Computed values

According to r²SCAN, intermetallic ReBeGa₂ [No. 139] (remark: the magnetic order is undecided) has a net magnetization of 0.0 μB per atom.

At the r²SCAN+rVV10 level, TlICl [No. 129] shows an atomic volume of 36 Å³/atom.

At the Boltzmann equation in PET-MAD, on a structure that the potential relaxed and DFT didn't level, barium platinum oxide (BaPt₂O₄) [No. 62] (temperature: 300) shows an average lattice thermal conductivity at 300 K from the Boltzmann transport equation with a machine-learned potential of 10.23 W/(m K), a lattice thermal conductivity along the most conductive direction at 300 K from the Boltzmann transport equation with a machine-learned potential of 19.70 W/(m K), a smallest eigenvalue of κ_lat (ML potential, phonon BTE, T = 300 K) of 3.34 W/(m K), a ratio of κ_L along the most conductive direction to that along the least conductive at 300 K (Boltzmann transport, ML interatomic potential) of 5.89, an average isotopically pure lattice thermal conductivity at 300 K (BTE, machine-learning potential) of 10.35 W/(m K) and a mean relative phonon linewidth at 300 K (BTE, machine-learning potential) of 0.7 %.

At the r²SCAN level, RbPN2 [I-42d] shows a formation energy per atom of -0.6 eV atom⁻¹.

According to r²SCAN+rVV10, AgNbSeS [R-3m] has an atomic volume of 19 Å³/atom.

According to GGA-PBEsol, titanium tungsten phosphide (TiWP₂) [No. 194] (wavelength: 633, thickness: 10) has an optical reflectivity at a wavelength of 633 nm of 47 %, a localised surface plasmon Q factor (−ε_1/ε_2) for 633 nm light of 0.00, a L* of 77, a CIELAB red–green component of -5, a CIELAB yellow-blue coordinate b* of 4 and a C* value in CIELAB colour space of 7.

At the r²SCAN+rVV10 level, thallium barium vanadium oxide (Tl₄BaV₂O₈) [No. 36] shows a calculated density of 6.84 g/cm^3, an energy relative to competing phases of 36 meV per atom and an E_coh per atom of 5.05 eV atom⁻¹.

According to r²SCAN, intermetallic ThAuCd [No. 189] has a computed band gap of 0.0 eV.

According to GGA-PBEsol, intermetallic SrZn₂Al₂ [No. 139] has a smallest principal value of the phonon-limited resistivity tensor at 300 K of 9.30 μΩ cm, an electrical resistivity anisotropy ratio (max/min) of 1.24 and a resistivity of a square wire of width 8 nm at 300 K of 22.7 μΩ cm.

At the r²SCAN+rVV10 level, magnesium gold tin sulfide (MgAu₂SnS₄) [No. 121] shows a calculated density of 5.96 g/cm^3, an energy relative to competing phases of 189 meV per atom and an E_coh per atom of 3.60 eV atom⁻¹.

At the GGA-PBEsol level, YPd2Si2 [I4/mmm] shows an electron-phonon resistivity at 300 K of 15 μΩ cm.

At the r²SCAN, of the electrons alone, at long wavelengths level, cesium beryllium phosphate [No. 62] shows a linear birefringence of 0.004 and an index of refraction of 1.621.

At the r²SCAN+rVV10 level, rubidium selenide (RbSe) [No. 189] shows a net magnetization of 0.0 μB per atom.

At the r²SCAN level, intermetallic Li₂Mg₂AgGa₅ [No. 84] shows a calculated density of 5.09 g/cm^3, an energy relative to competing phases of 98 meV per atom, an E_coh per atom of 2.52 eV atom⁻¹ and a total DOS at the Fermi energy of 0.29 per eV per atom.

According to r²SCAN, perovskite praseodymium scandate has an electronic contribution to the dielectric constant of 4.56, a minimum optical vibrational frequency of 93 cm-1, a max. Gamma-point phonon frequency (incl. LO/TO splitting) of 670 cm-1, a maximum refractive index n over all polarization directions of 2.16 and a maximum principal value of the scandium Born effective charge tensor of 4.14 e.

At the r²SCAN, quasi-harmonic to first order level, ThOsBN [No. 129] shows a coefficient of linear thermal expansion parallel to c at 300 K from DFT with the r2SCAN functional of 5.7 ppm/°C.

According to HSE06, LiGaGe₂O₆ [No. 146] has a formation energy per atom of -1.8 eV atom⁻¹.

According to HSE06, InSiP2N5 [P212121] has a computed band gap of 2.8 eV.

According to r²SCAN, iron titanium telluride (FeTiTe) [No. 216] has an ε(0) of 35.

At the HSE06 level, potassium indium aluminum fluoride (K₂In₂Al₃F₁₃) [No. 10] shows a computed lowest direct bandgap of 4.39 eV.

According to the Bethe-Salpeter equation (on r²SCAN's bands, from HSE06's gap), Rb2CuTaS4 [Fddd] (gap: HSE06) has an excitation energy of the lowest bright exciton (using the HSE06 band gap) of 2.43 eV.

At the r²SCAN+rVV10 level, Tl₃SbTe₃ [No. 1] shows an atomic volume of 35 Å³/atom.

At the r²SCAN level, Li7N2H [R-3m] shows a net magnetization of 0.0 μB per atom.

According to HSE06, CuAsTe₂ [No. 8] has a net magnetization of 0.0 μB per atom.

According to r²SCAN+rVV10, intermetallic NaIn₃Bi [No. 8] has a net magnetization of 0.0 μB per atom.

According to r²SCAN+rVV10, manganese tin telluride (MnSn₃Te₄) [No. 221] has a calculated density of 6.39 g/cm^3, an energy relative to competing phases of 53 meV per atom, an E_coh per atom of 3.28 eV atom⁻¹ and a total DOS at the Fermi energy of 0.01 per eV per atom.

At the GGA-PBEsol level, rhombohedral cesium germanium trichloride shows a computed lowest direct bandgap of 1.35 eV.

According to HSE06, CdInCl3 [Pnma] has a computed lowest direct bandgap of 3.08 eV.

At the r²SCAN, from the optical spectrum level, gold tin antimonide (AuSnSb) [No. 198] shows a plasma frequency of the Drude term of 3.11 eV.

According to the Bethe-Salpeter equation (on r²SCAN's bands), lithium bifluoride [No. 31] (gap: G0W0) has an E_b^BSE (lowest singlet exciton) of 2.460 eV, an energy of the first non-dark singlet exciton relative to the lowest singlet of 0.000 meV and a singlet–triplet energy gap ΔE_ST of 301.2 meV.

According to r²SCAN, cobalt nickel boride (Co₂Ni₃B₄) [No. 71] has a shear modulus of elasticity of 117.3 GPa and a Young's modulus E of 303 GPa.

At the r²SCAN, for the best-conducting or the mean polarisation level, intermetallic Li₃NbPd₂ [No. 123] shows a lowest plasmon energy (best-conducting or mean polarization) of 9.93 eV.